First-principles data

| Compound | Method | Remark | Segregation energy from its most stable site in bulk Al (negative if bound) [eV] |
|---|---|---|---|
| Mg diffusion along the Σ5 (001) twist grain boundary in fcc Al | RPBE | the same calculation in r2SCAN missed its lab check | -0.21 |